{"compound": "clean TiN(100) surface", "system": "reaction SiC3H9* + Cl* → SiC2H6Cl* + CH3* at a full inhibitor layer of chlorotrimethylsilane (bound by SiMe3Cl → SiC3H9* + Cl*; 2.2 per nm²), supercell area of 1.78 nm²", "method": "transition-state theory on r²SCAN+rVV10", "remark": "this method missed its lab check on layers' densities and losses; with estimated vibrations", "Arrhenius activation energy of the forward reaction at 250 °C [eV]": 1.04, "forward log10 A (A in s⁻¹, 250 °C)": 13.4, "log10 of the first-order rate constant of the forward reaction in s⁻¹ at 250 °C": 3.4, "log10 of the forward turnover frequency in s⁻¹ at 250 °C, neglecting the reverse reaction": 3.4}
{"compound": "clean platinum (111) surface", "system": "reaction C6H15O3Si* → C6H14O3Si + H* at a full inhibitor layer of trimethoxy(propyl)silane (bound by Si(nPr)(OMe)3 → SiC6H15O3* + ½ H2; 1.8 per nm²), supercell area of 1.67 nm²", "method": "transition-state theory on rev-vdW-DF2//r²SCAN+rVV10", "remark": "r2SCAN+rVV10 missed its lab check on layers' densities and losses", "Arrhenius activation energy of the forward reaction at 250 °C [eV]": 0.67, "log10 of the first-order rate constant of the forward reaction in s⁻¹ at 250 °C": 7.5, "base-10 logarithm of the reverse rate coefficient in s⁻¹ at 250 °C": 9.7, "kB T² d ln k_des/dT for the gaseous product at 250 °C [eV]": 1.24, "decadic logarithm of the rate constant for release of the gaseous product from the surface in s⁻¹ at 250 °C": 8.6}
{"compound": "hydroxylated wurtzite ZnO(0001), with 5.6 bridging OH per nm²", "system": "reaction C3H9OSi* + H* → C3H10OSi at a full inhibitor layer of (dimethylamino)trimethylsilane (bound by SiMe3(NMe2) + H* → SiC3H9* + C2H7N; 2.8 per nm²), 1.44 nm² cell", "method": "transition-state theory on r²SCAN+rVV10", "remark": "this method missed its lab check on layers' densities and losses; the polar slab has an unscreened field; the saddle may be that of another motion", "Arrhenius activation energy of the forward reaction at 250 °C [eV]": 1.58, "forward log10 A (A in s⁻¹, 250 °C)": 13.2, "log10 of the first-order rate constant of the forward reaction in s⁻¹ at 250 °C": -2.0, "base-10 logarithm of the reverse rate coefficient in s⁻¹ at 250 °C": 9.5}
{"compound": "clean ruthenium (0001) surface", "system": "reaction C6H17N2Si* → CH2* + C5H15N2Si* at a full inhibitor layer of bis(dimethylamino)dimethylsilane (bound by SiMe2(NMe2)2 → SiC6H17N2* + ½ H2; 1.9 per nm²), supercell area of 1.57 nm²", "method": "transition-state theory on rev-vdW-DF2//r²SCAN+rVV10", "remark": "r2SCAN+rVV10 missed its lab check on layers' densities and losses; with estimated vibrations", "Arrhenius activation energy of the forward reaction at 250 °C [eV]": 0.17, "log10 of the first-order rate constant of the forward reaction in s⁻¹ at 250 °C": 11.2, "log10 of the forward turnover frequency in s⁻¹ at 250 °C, neglecting the reverse reaction": 11.2}
{"compound": "amorphous Al2O3 with 7.2 OH per nm²", "system": "reaction C6H12BO3* + H* → C6H13BO3 at a full inhibitor layer of pinacolborane (bound by HBpin + H* → BC6H12O2* + H2; 2.7 per nm²), 1.11 nm² cell", "method": "transition-state theory on rev-vdW-DF2//r²SCAN+rVV10", "remark": "r2SCAN+rVV10 missed its lab check on layers' densities and losses; one patch of a glass that a learned potential made; the slab has a lower form", "Arrhenius activation energy of the forward reaction at 250 °C [eV]": 0.54, "log10 of the first-order rate constant of the forward reaction in s⁻¹ at 250 °C": 7.9, "base-10 logarithm of the reverse rate coefficient in s⁻¹ at 250 °C": 12.3, "kB T² d ln k_des/dT for the gaseous product at 250 °C [eV]": 0.64, "decadic logarithm of the rate constant for release of the gaseous product from the surface in s⁻¹ at 250 °C": 12.0}
{"compound": "bare C54-TiSi2(001) slab", "system": "reaction C2H5O* → C2H4 + OH* at a full inhibitor layer of ethanol (bound by EtOH → C2H5O* + H*; 5.1 per nm²), supercell area of 1.57 nm²", "method": "transition-state theory on r²SCAN+rVV10", "remark": "this method missed its lab check on layers' densities and losses; a lower path may exist; the slab has a lower form", "Arrhenius activation energy of the forward reaction at 250 °C [eV]": 1.48, "forward log10 A (A in s⁻¹, 250 °C)": 12.8, "log10 of the first-order rate constant of the forward reaction in s⁻¹ at 250 °C": -1.4, "base-10 logarithm of the reverse rate coefficient in s⁻¹ at 250 °C": 4.6}
{"compound": "amorphous HfO2 with 6.7 OH per nm²", "system": "reaction C6H4N3* + H* → benzotriazole at a full inhibitor layer of benzotriazole (bound by benzotriazole + OH* → C6H4N3* + H2O; 4.2 per nm²), 1.19 nm² cell", "method": "transition-state theory on ωB97M-V//r²SCAN+rVV10", "remark": "r2SCAN+rVV10 missed its lab check on layers' densities and losses; one patch of a glass that a learned potential made", "Arrhenius activation energy of the forward reaction at 250 °C [eV]": 0.44, "log10 of the first-order rate constant of the forward reaction in s⁻¹ at 250 °C": 8.2, "base-10 logarithm of the reverse rate coefficient in s⁻¹ at 250 °C": 10.4, "kB T² d ln k_des/dT for the gaseous product at 250 °C [eV]": 1.05, "decadic logarithm of the rate constant for release of the gaseous product from the surface in s⁻¹ at 250 °C": 7.3}
{"compound": "a-MoO3 surface (4.1 OH nm⁻²) representing the native oxide of molybdenum", "system": "reaction BuPO3H2* → BuPO3H2 at a full inhibitor layer of butylphosphonic acid (bound by BuPO3H2 + OH* → PC4H10O3* + H2O; 3.4 per nm²), supercell area of 1.46 nm²", "method": "transition-state theory on r²SCAN+rVV10", "remark": "this method missed its lab check on layers' densities and losses; from a constrained structure, not a true saddle; one patch of a glass that a learned potential made; with estimated vibrations", "Arrhenius activation energy of the forward reaction at 250 °C [eV]": 1.52, "forward log10 A (A in s⁻¹, 250 °C)": 13.5, "log10 of the first-order rate constant of the forward reaction in s⁻¹ at 250 °C": -1.2}